Relaxed structures from a DFT study of C on B's site next to O on N's site in BN (F-43m)

They can include metastable forms and reference structures, such as a clean host or a free molecule. Learned potentials proposed many of the starting structures, and made any amorphous part.

A periodic cell (B127CN127O, charge -1, net moment 1 μB), relaxed in HSE06:
256
Lattice="-7.1926 7.1926 7.1926 7.1926 -7.1926 7.1926 7.1926 7.1926 -7.1926" pbc="T T T"
B 7.238 5.376 -5.376
B 5.404 7.179 -5.384
N 8.173 4.566 -4.566
N 4.494 4.486 -4.486
N 6.301 6.28 -4.485
N 4.503 8.087 -4.488
B 5.412 5.367 -3.592
B 8.994 5.389 -3.639
B 3.6 7.187 -3.595
B 7.193 7.178 -3.594
B 5.395 8.986 -3.593
B 6.958 3.168 -3.168
O 8.423 2.875 -2.875
N 4.418 2.7 -2.7
N 4.495 6.285 -2.693
N 8.09 6.283 -2.702
N 6.292 8.088 -2.696
N 4.493 9.889 -2.699
N 6.261 4.46 -2.642
C 6.663 2.074 -2.074
B 3.557 1.795 -1.795
B 10.806 1.799 -1.8
B 5.286 3.633 -1.762
B 9.084 3.631 -1.828
B 3.57 5.41 -1.795
B 7.191 5.371 -1.809
B 5.393 7.186 -1.8
B 3.593 8.991 -1.798
N 4.459 0.89 -0.89
N 11.699 0.896 -0.897
N 2.674 2.701 -0.891
N 6.159 2.693 -0.887
N 9.911 2.699 -0.911
N 0.892 4.503 -0.893
N 4.435 4.52 -0.877
N 8.097 4.46 -0.932
N 2.682 6.306 -0.895
N 6.29 6.284 -0.901
N 0.895 8.099 -0.894
N 4.494 8.09 -0.901
N 2.697 9.89 -0.899
N 0.897 11.684 -0.897
N 8.167 0.835 -0.836
B 0.004 -0.001 0.001
B 3.58 -0.003 0.003
B 7.228 0.021 -0.021
B 10.796 -0.006 0.006
B 1.786 1.799 0.005
B 5.351 1.778 0.022
B 8.981 1.765 -0.028
B -0.004 3.6 0.007
B 3.565 3.603 0.016
B 7.189 3.564 -0.026
B 1.788 5.405 0.009
B 5.381 5.397 0
B 8.992 5.378 -0.015
B -0.003 7.202 0.008
B 3.59 7.198 0.002
B 7.189 7.185 -0.009
B 1.794 9.001 0.01
B 0.001 10.787 0.014
N 0.903 -0.881 0.88
N 4.499 -0.892 0.892
N 8.097 -0.913 0.913
N 11.698 -0.908 0.907
N -0.897 0.896 0.904
N 2.689 0.906 0.9
N 6.289 0.901 0.895
N 9.914 0.897 0.914
N 0.891 2.7 0.907
N 4.471 2.699 0.911
N 8.084 2.687 0.882
N -0.899 4.503 0.907
N 2.679 4.503 0.912
N 6.286 4.481 0.88
N 9.888 4.487 0.89
N 0.894 6.308 0.914
N 4.49 6.296 0.902
N 8.087 6.279 0.885
N -0.902 8.094 0.909
N 2.699 8.097 0.902
N 6.295 8.087 0.892
N 0.897 9.894 0.91
N -0.891 11.678 0.913
B 3.604 -1.788 1.788
B 7.199 -1.795 1.795
B 10.795 -1.803 1.803
B 1.8 0.001 1.795
B 5.4 0.005 1.791
B 8.998 -0.002 1.793
B -0.003 1.794 1.804
B 3.585 1.801 1.805
B 7.189 1.796 1.785
B 10.796 1.789 1.8
B -1.799 3.596 1.801
B 1.786 3.602 1.809
B 5.387 3.593 1.796
B 8.985 3.584 1.784
B -0.004 5.407 1.811
B 3.589 5.4 1.805
B 7.188 5.382 1.785
B 1.8 7.208 1.814
B 5.396 7.192 1.796
B -0.002 9.001 1.821
B 3.624 9.002 1.778
B -1.781 10.784 1.826
B 1.801 10.831 1.804
N 4.517 -2.685 2.685
N 8.088 -2.698 2.698
N 2.723 -0.873 2.689
N 6.299 -0.892 2.694
N 9.893 -0.902 2.702
N 0.897 0.897 2.701
N 4.499 0.909 2.695
N 8.092 0.901 2.692
N -0.901 2.698 2.701
N 2.688 2.7 2.704
N 6.291 2.699 2.693
N 9.888 2.694 2.693
N 0.893 4.505 2.707
N 4.491 4.497 2.697
N 8.085 4.486 2.688
N -0.907 6.313 2.711
N 2.696 6.302 2.705
N 6.293 6.285 2.689
N 0.904 8.125 2.732
N 4.508 8.091 2.692
N -0.931 9.834 2.732
N 2.762 9.898 2.653
B 3.63 -3.58 3.58
B 7.193 -3.594 3.593
B 10.756 -3.593 3.593
B 5.405 -1.787 3.59
B 8.984 -1.792 3.595
B 3.605 0.009 3.588
B 7.193 0.007 3.591
B 1.793 1.796 3.599
B 5.394 1.803 3.593
B 8.989 1.797 3.592
B -0.004 3.6 3.6
B 3.591 3.599 3.6
B 7.189 3.592 3.593
B 10.783 3.593 3.593
B -1.806 5.397 3.6
B 1.792 5.409 3.608
B 5.394 5.392 3.596
B 8.979 5.383 3.591
B -0.003 7.218 3.629
B 3.605 7.198 3.602
B 7.189 7.186 3.592
B -1.906 8.954 3.56
B 1.892 9.021 3.561
N 4.516 -4.491 4.491
N 8.085 -4.494 4.494
N 2.762 -2.653 4.487
N 6.299 -2.691 4.495
N 9.869 -2.688 4.497
N 4.515 -0.881 4.493
N 8.087 -0.891 4.495
N 2.697 0.899 4.495
N 6.296 0.907 4.495
N 9.888 0.899 4.495
N 0.897 2.699 4.496
N 4.493 2.699 4.496
N 8.089 2.696 4.494
N -0.902 4.499 4.494
N 2.696 4.5 4.498
N 6.292 4.491 4.495
N 9.881 4.489 4.492
N -2.722 6.282 4.493
N 0.892 6.311 4.506
N 4.502 6.291 4.496
N 8.084 6.286 4.492
N -1.033 8.08 4.499
N 2.719 8.103 4.494
B 7.191 -5.394 5.394
B 5.403 -3.593 5.394
B 8.977 -3.591 5.397
B 3.624 -1.778 5.384
B 7.191 -1.79 5.396
B 1.794 -0.01 5.385
B 5.401 0.01 5.393
B 8.983 0.01 5.397
B -0.002 1.796 5.39
B 3.593 1.798 5.394
B 7.191 1.803 5.397
B -1.798 3.599 5.389
B 1.796 3.601 5.395
B 5.395 3.593 5.399
B 8.986 3.593 5.397
B -3.608 5.387 5.391
B -0.003 5.407 5.397
B 3.603 5.393 5.403
B 7.19 5.388 5.398
B -1.842 7.171 5.414
B 1.789 7.22 5.427
B 5.399 7.188 5.398
N 8.085 -6.29 6.29
N 6.297 -4.493 6.297
N 4.508 -2.692 6.294
N 2.699 -0.902 6.288
N 6.295 -0.892 6.298
N 0.895 0.894 6.286
N 4.494 0.901 6.295
N -0.896 2.698 6.285
N 2.696 2.697 6.293
N 6.292 2.695 6.297
N -2.693 4.497 6.283
N 0.9 4.5 6.291
N 4.503 4.488 6.298
N -4.504 6.292 6.287
N -0.904 6.297 6.291
N 2.722 6.279 6.295
N 6.295 6.288 6.297
B 5.399 -5.398 7.197
B 3.605 -3.602 7.187
B 5.396 -1.796 7.194
B 3.59 -0.002 7.187
B -1.792 1.799 7.182
B 1.79 1.796 7.183
B 5.393 1.8 7.199
B -3.588 3.604 7.183
B 0.001 3.601 7.185
B 3.6 3.595 7.198
B -5.393 5.398 7.192
B -1.793 5.401 7.187
B 1.806 5.399 7.195
B 5.404 5.384 7.207
N 4.502 -4.496 8.094
N 4.49 -0.902 8.089
N 2.682 0.895 8.079
N -2.677 2.7 8.073
N 0.895 2.697 8.084
N 4.495 2.693 8.1
N -4.469 4.503 8.066
N -0.894 4.499 8.085
N 2.7 4.491 8.095
B 3.589 -1.805 8.985
B 1.788 -0.01 8.98
B 5.381 0 8.988
B -0.002 1.797 8.983
B 3.57 1.795 8.975
B -1.788 3.602 8.98
B 1.791 3.598 8.985
N 4.491 -2.697 9.888
N 2.679 -0.913 9.882
N 0.892 0.893 9.882
N 4.435 0.877 9.865
N -0.894 2.698 9.884
N 2.677 2.696 9.881
B 3.565 -0.016 10.783
B -1.79 1.799 10.785
B 1.785 1.795 10.783
N -0.896 0.896 11.686
N 2.674 0.891 11.684
B 1.786 -0.005 12.586

A periodic cell (B127CN127O, charge +1, net moment 1 μB), relaxed in DD-r2SCAN (22.4% exact exchange):
256
Lattice="-7.1836 7.1836 7.1836 7.1836 -7.1836 7.1836 7.1836 7.1836 -7.1836" pbc="T T T"
C 6.985 6.986 -6.985
N 8.017 6.277 -6.277
N 6.276 8.018 -6.277
B 7.156 5.349 -5.348
B 5.347 7.157 -5.348
N 4.483 4.484 -4.484
N 8.075 4.481 -4.48
N 6.272 6.273 -4.472
N 4.48 8.076 -4.48
B 3.59 3.591 -3.591
B 7.179 3.582 -3.582
B 5.377 5.378 -3.575
B 8.973 5.388 -3.589
B 3.581 7.18 -3.582
B 7.178 7.179 -3.58
B 5.386 8.975 -3.589
N 4.494 2.696 -2.695
N 8.08 2.691 -2.69
N 2.694 4.496 -2.695
N 6.284 4.486 -2.687
N 4.485 6.285 -2.687
N 8.079 6.285 -2.692
N 2.69 8.082 -2.69
N 6.284 8.08 -2.692
B 3.609 1.804 -1.803
B 7.183 1.794 -1.793
B 10.77 1.799 -1.798
B 1.803 3.61 -1.803
B 5.39 3.592 -1.791
B 8.977 3.592 -1.795
B 3.591 5.391 -1.791
B 7.182 5.387 -1.791
B 1.792 7.184 -1.793
B 5.385 7.183 -1.791
B 3.591 8.978 -1.795
B 1.798 10.771 -1.798
O 1.04 1.041 -1.04
N 4.49 0.9 -0.899
N 8.08 0.897 -0.897
N 11.674 0.896 -0.895
N 2.717 2.718 -0.903
N 6.286 2.694 -0.895
N 9.878 2.692 -0.898
N 0.899 4.491 -0.899
N 4.495 4.497 -0.895
N 8.081 4.489 -0.896
N 2.692 6.287 -0.895
N 6.286 6.287 -0.895
N 0.896 8.082 -0.897
N 4.488 8.083 -0.896
N 2.691 9.879 -0.898
N 0.894 11.675 -0.895
B 3.592 0.005 -0.004
B 7.182 0.001 0
B 10.763 -0.005 0.005
B 1.837 1.839 -0.019
B 5.39 1.798 0.002
B 8.977 1.796 0.001
B 12.571 1.784 -0.016
B 0.004 3.594 -0.004
B 3.606 3.607 0.001
B 7.184 3.593 0.003
B 10.778 3.587 -0.003
B 1.797 5.391 0.002
B 5.391 5.392 0.004
B -0.001 7.183 0
B 3.591 7.185 0.003
B 1.795 8.978 0.001
B -0.006 10.765 0.005
B 3.586 10.779 -0.003
B 1.782 12.573 -0.016
N 4.483 -0.893 0.894
N 8.078 -0.896 0.897
N 11.655 -0.91 0.911
N 2.675 0.901 0.877
N 6.284 0.9 0.899
N 9.875 0.897 0.899
N 0.9 2.677 0.877
N 4.49 2.697 0.9
N 8.081 2.695 0.901
N 11.687 2.678 0.894
N -0.895 4.484 0.894
N 2.696 4.492 0.9
N 6.287 4.492 0.902
N 0.899 6.285 0.899
N 4.491 6.288 0.902
N -0.898 8.08 0.897
N 2.694 8.083 0.901
N 0.895 9.877 0.899
N -0.912 11.656 0.911
N 2.676 11.688 0.894
B 3.584 -1.79 1.791
B 7.179 -1.792 1.792
B 10.758 -1.805 1.806
B 1.782 0.017 1.795
B 5.385 0.003 1.794
B 8.974 0 1.798
B 0.016 1.784 1.795
B 3.592 1.803 1.795
B 7.183 1.798 1.799
B 10.772 1.791 1.797
B -1.791 3.586 1.791
B 1.802 3.593 1.795
B 5.39 3.596 1.801
B 8.981 3.591 1.797
B 0.002 5.386 1.794
B 3.595 5.392 1.801
B 7.185 5.39 1.798
B -1.793 7.18 1.792
B 1.797 7.184 1.799
B 5.389 7.187 1.798
B -0.002 8.975 1.798
B 3.59 8.982 1.797
B -1.807 10.76 1.806
B 1.79 10.774 1.797
N 4.482 -2.689 2.69
N 8.078 -2.687 2.688
N 2.676 -0.893 2.68
N 6.281 -0.895 2.692
N 9.87 -0.899 2.698
N 0.894 0.896 2.693
N 4.483 0.9 2.69
N 8.079 0.899 2.695
N -0.895 2.678 2.68
N 2.693 2.694 2.693
N 6.286 2.699 2.7
N 9.879 2.692 2.693
N -2.691 4.483 2.69
N 0.899 4.484 2.69
N 4.493 4.494 2.701
N 8.083 4.495 2.7
N -0.897 6.282 2.692
N 2.698 6.287 2.7
N 6.289 6.29 2.7
N -2.688 8.079 2.688
N 0.898 8.08 2.695
N 4.493 8.084 2.7
N -0.9 9.871 2.698
N 2.691 9.88 2.693
B 3.588 -3.588 3.589
B 7.181 -3.577 3.577
B 5.382 -1.792 3.588
B 8.974 -1.792 3.592
B 3.586 0.004 3.588
B 7.18 0.001 3.592
B 1.798 1.799 3.597
B 5.386 1.799 3.593
B 8.978 1.795 3.592
B -3.59 3.589 3.589
B 0.003 3.587 3.588
B 3.594 3.595 3.595
B 7.186 3.596 3.597
B -1.793 5.383 3.588
B 1.797 5.387 3.593
B 5.392 5.394 3.598
B -3.578 7.183 3.577
B 0 7.181 3.592
B 3.595 7.188 3.597
B -1.794 8.975 3.592
B 1.794 8.979 3.592
N 4.49 -4.489 4.49
N 8.086 -4.465 4.466
N 2.691 -2.692 4.488
N 6.283 -2.692 4.487
N 4.483 -0.897 4.485
N 8.078 -0.897 4.491
N 2.691 0.899 4.489
N 6.282 0.899 4.489
N -2.694 2.692 4.488
N 0.897 2.692 4.489
N 4.49 2.696 4.492
N 8.081 2.696 4.492
N -4.491 4.491 4.49
N -0.898 4.485 4.485
N 2.695 4.491 4.492
N 6.289 4.504 4.507
N -2.693 6.284 4.487
N 0.898 6.284 4.489
N 4.503 6.29 4.507
N -4.467 8.087 4.466
N -0.898 8.079 4.491
N 2.694 8.082 4.492
B 7.202 -5.345 5.346
B -5.346 7.203 5.346
B 5.388 -3.591 5.381
B 3.59 -1.796 5.386
B 7.181 -1.793 5.386
B 1.795 0 5.39
B 5.384 0 5.386
B -0.002 1.796 5.39
B 3.591 1.796 5.389
B 7.182 1.794 5.388
B -1.797 3.591 5.386
B 1.794 3.592 5.389
B 5.386 3.59 5.393
B -3.592 5.389 5.381
B -0.001 5.386 5.386
B 3.589 5.388 5.393
B 7.199 5.389 5.401
B -1.794 7.182 5.386
B 1.793 7.183 5.388
B 5.388 7.201 5.401
N 6.306 -4.507 6.283
N 4.493 -2.699 6.284
N 2.694 -0.9 6.285
N 6.284 -0.899 6.284
N 0.896 0.897 6.286
N 4.488 0.897 6.285
N -0.901 2.695 6.285
N 2.69 2.691 6.286
N 6.284 2.693 6.288
N -2.701 4.495 6.284
N 0.895 4.489 6.285
N 4.48 4.481 6.292
N -4.508 6.307 6.283
N -0.9 6.285 6.284
N 2.692 6.285 6.288
N 6.276 6.277 6.35
B 1.797 -1.798 7.184
B 5.389 -1.798 7.181
B -0.001 0.001 7.185
B 3.591 -0.003 7.183
B -1.799 1.798 7.184
B 1.792 1.794 7.184
B 5.385 1.791 7.185
B -0.004 3.593 7.183
B 3.581 3.582 7.188
B 5.347 5.349 7.211
B -1.799 5.39 7.181
B 1.79 5.387 7.185
N 2.698 -2.699 8.081
N 0.899 -0.899 8.083
N 4.491 -0.902 8.08
N -0.9 0.9 8.083
N 2.692 0.895 8.081
N -2.7 2.699 8.081
N 0.894 2.694 8.081
N 4.485 2.688 8.083
N -0.903 4.492 8.08
N 2.687 4.486 8.083
B 3.595 -1.8 8.976
B 1.797 -0.002 8.977
B -0.003 1.798 8.977
B 3.591 1.791 8.977
B -1.802 3.596 8.976
B 1.79 3.592 8.977
N 2.696 -0.9 9.876
N 0.899 0.9 9.877
N -0.901 2.697 9.876
N 2.694 2.696 9.872
B 1.802 -1.795 10.775
B 0.004 0.005 10.774
B -1.796 1.803 10.775
B 1.803 1.804 10.758
N 0.9 -0.877 11.691
N -0.878 0.901 11.691

A periodic cell (B127CN127O), relaxed in DD-r2SCAN (22.4% exact exchange):
256
Lattice="-7.1836 7.1836 7.1836 7.1836 -7.1836 7.1836 7.1836 7.1836 -7.1836" pbc="T T T"
N 8.077 6.286 -6.287
N 6.283 6.283 -4.492
B 5.388 5.385 -3.593
B 7.182 7.181 -3.593
B 5.377 8.97 -3.593
N 2.695 4.489 -2.693
N 6.287 4.486 -2.696
N 4.489 6.283 -2.696
N 6.282 8.075 -2.695
N 4.482 9.874 -2.695
B 3.592 1.798 -1.792
B 1.797 3.595 -1.791
B 5.389 3.588 -1.797
B 8.981 3.587 -1.799
B 3.593 5.387 -1.798
B 7.189 5.385 -1.802
B 5.391 7.182 -1.803
B 3.589 8.983 -1.803
N 0.896 0.902 -0.893
N 4.487 0.9 -0.895
N 2.693 2.701 -0.89
N 6.287 2.69 -0.9
N 9.877 2.686 -0.905
N 0.901 4.494 -0.891
N 4.492 4.49 -0.9
N 8.083 4.486 -0.9
N 2.697 6.29 -0.901
N 6.296 6.284 -0.909
N 4.495 8.088 -0.909
N 2.691 9.889 -0.909
B 3.588 0.002 0.004
B 14.362 0.001 -0.001
B 1.794 1.803 0.009
B 5.386 1.797 0.001
B 8.978 1.787 -0.006
B 12.57 1.795 -0.001
B 0.003 3.596 0.009
B 3.593 3.6 0.007
B 7.184 3.588 -0.002
B 10.776 3.588 -0.001
B 1.802 5.394 0.005
B 5.405 5.391 -0.018
B 8.98 5.385 -0.001
B 0.007 7.186 0.007
B 3.605 7.197 -0.022
B 1.798 8.998 -0.018
B 1.792 12.573 -0.001
N 4.482 -0.896 0.905
N 8.078 -0.898 0.9
N 2.69 0.902 0.902
N 6.282 0.9 0.9
N 9.874 0.894 0.894
N 13.466 0.896 0.896
N 0.897 2.705 0.912
N 4.486 2.699 0.901
N 8.08 2.69 0.894
N 11.671 2.691 0.896
N -0.888 4.49 0.912
N 2.696 4.517 0.918
N 6.287 4.49 0.895
N 9.877 4.486 0.897
N 0.925 6.288 0.918
N 4.527 6.295 0.86
N -0.893 8.079 0.901
N 2.702 8.12 0.86
N 0.897 9.88 0.895
B 3.588 -1.794 1.799
B 7.182 -1.794 1.799
B 1.792 0.001 1.797
B 5.383 0.002 1.799
B 8.976 -0.001 1.795
B 12.567 -0.003 1.794
B -0.007 1.795 1.801
B 3.587 1.801 1.801
B 7.179 1.798 1.795
B 10.772 1.792 1.794
B -1.798 3.586 1.801
B 1.794 3.609 1.819
B 5.38 3.6 1.794
B 8.978 3.589 1.794
B 0.016 5.387 1.819
B 3.632 5.425 1.755
B 7.185 5.387 1.794
B -1.792 7.179 1.801
B 1.832 7.225 1.755
B 5.409 7.197 1.782
B 0.007 8.973 1.794
B 3.605 9.002 1.782
B -1.795 10.771 1.795
B 1.795 10.778 1.794
B -0.004 12.571 1.794
O 2.899 6.492 2.488
N 4.489 -2.691 2.697
N 8.083 -2.691 2.697
N 2.691 -0.897 2.696
N 6.283 -0.896 2.697
N 9.875 -0.9 2.694
N 0.895 0.896 2.694
N 4.485 0.902 2.697
N 8.077 0.9 2.694
N 11.665 0.891 2.692
N -0.918 2.674 2.698
N 2.687 2.7 2.7
N 6.277 2.701 2.694
N 9.874 2.692 2.692
N 4.469 4.517 2.691
N 8.08 4.489 2.692
N -0.893 6.28 2.7
N 6.288 6.29 2.69
N -2.691 8.078 2.697
N 0.925 8.062 2.691
N 4.527 8.12 2.685
N -0.892 9.87 2.694
N 2.697 9.881 2.69
N -2.693 11.67 2.694
N 0.897 11.672 2.692
N 0.866 4.459 2.754
B 3.593 -3.589 3.592
B 7.189 -3.586 3.595
B 1.796 -1.796 3.591
B 5.388 -1.794 3.595
B 8.979 -1.795 3.593
B 3.59 0.001 3.595
B 7.18 0.003 3.593
B 10.771 -0.003 3.59
B 1.788 1.792 3.599
B 5.378 1.803 3.593
B 8.975 1.797 3.59
B -0.026 3.567 3.609
B 3.568 3.609 3.593
B 7.178 3.595 3.59
B 10.772 3.591 3.591
B -1.801 5.381 3.599
B 5.382 5.394 3.585
B -3.592 7.183 3.595
B 0.016 7.16 3.593
B 3.632 7.225 3.555
B -1.79 8.971 3.593
B 1.802 8.975 3.585
B -3.59 10.773 3.593
B 0.002 10.771 3.59
C 1.595 5.187 3.792
N 4.492 -4.488 4.49
N 8.083 -4.487 4.494
N 2.695 -2.695 4.49
N 6.287 -2.691 4.494
N 0.9 -0.9 4.487
N 4.49 -0.898 4.494
N 8.08 -0.896 4.491
N 2.693 0.896 4.492
N 6.28 0.902 4.491
N 9.874 0.898 4.488
N 0.886 2.671 4.501
N 4.475 2.705 4.49
N 8.077 2.697 4.487
N -0.921 4.479 4.501
N 2.633 4.459 4.521
N 6.278 4.494 4.486
N 0.866 6.226 4.521
N -2.697 6.286 4.492
N 4.469 6.288 4.462
N -4.49 8.083 4.494
N -0.888 8.068 4.49
N 2.696 8.062 4.462
N -2.691 9.873 4.491
N 0.901 9.871 4.486
B 7.184 -5.385 5.392
B 5.389 -3.59 5.392
B 3.593 -1.797 5.391
B 7.186 -1.794 5.392
B 1.796 -0.003 5.389
B 5.388 0.001 5.392
B 8.978 0.002 5.386
B -0.004 1.786 5.391
B 3.586 1.795 5.394
B 7.179 1.799 5.386
B -1.807 3.588 5.391
B 1.778 3.567 5.413
B 5.378 3.596 5.384
B 8.976 3.598 5.382
B -3.595 5.389 5.389
B -0.026 5.371 5.413
B 3.568 5.387 5.371
B 7.178 5.39 5.385
B -5.389 7.186 5.391
B -1.798 7.179 5.394
B 1.794 7.16 5.371
B 5.38 7.186 5.38
B 0.003 8.971 5.384
B 3.593 8.973 5.38
N 6.287 -4.488 6.29
N 4.493 -2.694 6.29
N 2.695 -0.9 6.288
N 6.292 -0.898 6.294
N 0.899 0.891 6.289
N 4.491 0.896 6.288
N 8.081 0.901 6.284
N -0.901 2.692 6.288
N 2.689 2.674 6.306
N 6.281 2.696 6.284
N -2.702 4.492 6.289
N 0.886 4.479 6.309
N 4.475 4.49 6.275
N 8.077 4.492 6.283
N -4.493 6.288 6.288
N -0.918 6.282 6.305
N 2.687 6.28 6.28
N 6.277 6.286 6.279
N 0.897 8.068 6.275
N 4.486 8.079 6.28
B 5.393 -1.797 7.193
B 0.006 -0.002 7.18
B 3.593 -0.003 7.187
B -1.792 1.801 7.179
B 1.796 1.786 7.194
B 5.388 1.795 7.185
B -3.595 3.599 7.18
B -0.004 3.588 7.194
B 3.586 3.586 7.185
B 7.179 3.594 7.181
B -1.807 5.389 7.194
B 1.788 5.381 7.188
B 5.378 5.387 7.177
B -0.007 7.179 7.185
B 3.587 7.179 7.179
N 0.899 -0.901 8.082
N 4.493 -0.9 8.086
N -0.887 0.904 8.076
N 2.695 0.891 8.089
N -2.689 2.705 8.076
N 0.899 2.691 8.089
N 4.491 2.691 8.083
N -4.493 4.492 8.082
N -0.902 4.492 8.089
N 2.693 4.487 8.084
N 6.28 4.489 8.078
N 4.485 6.283 8.078
B 3.592 -1.799 8.981
B 1.797 -0.003 8.983
B 0.006 1.8 8.982
B 3.593 1.792 8.983
B -1.793 3.599 8.982
B 1.796 3.591 8.983
B 3.59 5.385 8.979
N 4.487 -2.696 9.878
N 2.693 -0.9 9.88
N 0.899 0.898 9.88
N -0.887 2.705 9.879
N 2.695 2.692 9.88
B 1.794 -1.795 10.775
B 0.001 0.002 10.776
B -1.778 1.815 10.772
B 1.797 1.797 10.779
N 2.69 -2.691 11.671
N 0.896 -0.896 11.674
N -0.897 0.901 11.674
